Simulation summary

Within RPBE ΔSCF on r²SCAN+rVV10 geometries, a Cl atom (bonded to 3 Mo of the surface; one of 3 alike) of reacted SiHCl3 (split into SiH (on Mo) and 3 × Cl (on Mo)) on bare Mo(110) slab (adsorbate coverage of 0.89 per nm²) (remark: its lab check passed, but had no case like this; other products may be lower) is found to have a core-level Cl 2p3/2 binding energy (from the Fermi level, calibrated to one measured line) of 199.44 eV.
Within r²SCAN+rVV10, the reaction [C4H10N]* + Hf(NMe2)4 → NMe2* + [C4H10N]Hf(NMe2)3 (Hf(NMe2)4 = tetrakis(dimethylamido)hafnium) at a full inhibitor layer of butylamine (bound by BuNH2 → C4H10N* + ½ H2; 6.1 per nm²) on W(110) (clean surface) (1.48 nm² surface unit cell) (remark: not checked against measurements; an inhibitor lifts off the surface, over an unknown barrier; from a constrained structure, not a true saddle) is found to have a transition-state energy (relative to the separated reactants) of 6.95 eV and an activation barrier (from the adsorbed state) of 7.55 eV.
the aqueous conversion of [Cu(C3H6NO2)(H2O)4]⁺ (octahedral, doublet, ligand bound by 1 amine N and 1 carboxyl O) to [Cu(C3H6NO2)(H2O)3]⁺ (square pyramidal, doublet, ligand bound by 1 amine N and 1 carboxyl O) (balanced by liquid water; ligand, in any protonation state: β-alaninate) was studied in r²SCAN-D4/SMD//B3LYP-D4 with no outer waters (remark: not checked against measurements), where its standard Gibbs energy change at 25 °C equals -1.0 kJ/mol.
polar orthorhombic Hf0.5Zr0.5O2 with Ge substituting for 6.25% of the cations ((001)-oriented film at -1% epitaxial strain, biaxial, one Hf15Zr15Ge2O64 special quasirandom structure, uniform switching through the t-phase) was studied in r²SCAN+rVV10, where its volume per cation site (at the transition state) equals 33.05 Å³ and its calculated band gap (at the transition state) equals 4.57 eV.
Within a collision-limit estimate on PBE0-D3(BJ), the gas-phase reaction [Be(OiPr)2]2 → 2 Be(OiPr)2 (remark: not checked against measurements) is found to have a log10 of an upper bound on the high-pressure rate constant in s⁻¹ (200 °C) of -5.1, a log10 of an upper bound on the high-pressure rate constant in s⁻¹ (300 °C) of -0.4 and a log10 of an upper bound on the high-pressure rate constant in s⁻¹ (400 °C) of 3.0.
an O vacancy in amorphous Ga-Zn oxide (Ga:Zn = 5:1) (mean over sites) was studied in DD-PBE0 (remark: a learned potential made the glass; not checked against measurements), where its transition level below conduction band (+2/0) equals 1.04 eV, its transition level below conduction band (+2/0, after any downhill hop at each charge) equals 0.96 eV and its transition level below conduction band (+2/0, with both charges kept at one site) equals 1.22 eV.
A surface Al atom (bonded to 6 Ni and 2 Al, and to C of the adsorbate; 0.2 Å above the adsorbate-free surface's top heavy atom) beside intact adsorbed CF3 on bare NiAl(110) (coverage 1.08 per nm²) was studied in PBEsol ΔSCF on r²SCAN+rVV10 geometries (remark: its lab check passed, but had no case like this; its calibration, in a metal, may not carry over; at best metastable, as a reacted form is lower), where its core-level Al 2p3/2 binding energy (from the Fermi level, calibrated to one measured line) equals 72.31 eV.
rocksalt tin monophosphide (at the r2SCAN equilibrium geometry) was studied in LAK, where its mean Fermi velocity equals 14.2 ×10⁵ m/s.
Within optB88-vdW//r²SCAN+rVV10, the reaction Hf(NMe2)4 → HfC8H24N4(H)* (in which the surface's O-H bond parts, with what it took from the surface in brackets; Hf(NMe2)4 = tetrakis(dimethylamido)hafnium) at a full inhibitor layer of methanesulfonic acid (bound by MeSO3H + OH* → CH3SO3* + H2O; 4.2 per nm²) on a-HfO2 with an OH site density of 6.7 sites/nm² (1.19 nm² surface unit cell) (remark: not checked against measurements; a product has no bond to the surface, and might desorb; one patch of a glass that a learned potential made; other bonds change too) is found to have a reaction energy (from the separated reactants to the adsorbed products) of -0.89 eV.
The reaction Hf(NMe2)4 → Hf(NMe2)3* + NMe2* (dissociative adsorption) on bare GaAs(110) (1.35 nm² cell) was studied in HSE06-D3(BJ)//r²SCAN+rVV10 (remark: r2SCAN+rVV10 missed its lab check on barriers; the saddle may be that of another motion), where its activation barrier (from the adsorbed state) equals 0.86 eV, its transition-state energy (relative to the separated reactants) equals -1.41 eV, its reverse barrier equals 0.12 eV and its overall barrier (largest rise from any state to a later one) equals 0.86 eV.
Within rev-vdW-DF2//r²SCAN+rVV10, the reaction OH(surface) + HBr(g) → Br(surface) + H2O(g) on GaN(0001) with every outermost Ga singly capped (OH:H2O = 3:1), following OH → Br ligand exchange at 5.7 nm⁻² (surface unit cell of 1.05 nm²) (remark: not checked against measurements; a rebuilt layer, which a real surface needn't reach; the polar slab has an unscreened field; the starting surface has a lower form) is found to have a mean reaction energy (from zero up to this coverage) of -0.49 eV and a mean reaction energy (from 2.9 per nm² up to this coverage) of -0.38 eV.
Within rev-vdW-DF2, adsorbed CCC on Al/Rh-terminated RhAl(110) (remark: this method missed its lab check) is found to have a formation energy (against CH4(g) and H2(g)) of 6.50 eV.
the aqueous equilibrium [Co(H2O)6]²⁺ + CH4N2O ⇌ [Co(CH4N2O)(H2O)5]²⁺ + H2O (ligand, in any protonation state: urea) was studied in r²SCAN-D4/SMD//B3LYP-D4 with no outer waters (remark: the same calculation in ωB97M-V/SMD missed its lab check; the method's mean absolute error on like measurements is 8.8 log units), where its log10 of the binding constant at 25 °C equals 0.8.
the reaction CoHCl* + H* → CoCl* + H2* on the Al/Co-terminated CoAl(110) surface was studied in rev-vdW-DF2 (remark: this method puts whole depositions too far uphill; the program warned about an electronic state), where its reaction energy (each species adsorbed separately) equals 1.11 eV.
Within binary-encounter-Bethe (BEB) theory on Hartree-Fock orbitals with an ωB97M-V threshold, gaseous Rh(NMe2) (name: (dimethylamido)rhodium) (remark: not checked against measurements; Hartree-Fock's electronic state may differ from DFT's) is found to have a peak total electron-impact ionization cross section of 14.7 Å² and an electron energy at the peak of the ionization cross section of 74 eV.
B-substituted wurtzite AlN (4.17% cation-site substitution) ((0001) film, biaxial strain ε = +2%, one quasi-random cation arrangement in an Al46B2N48 cell) was studied in r²SCAN+rVV10 (remark: this method missed its lab check), where its electromechanical coupling kt² equals 11.1 %.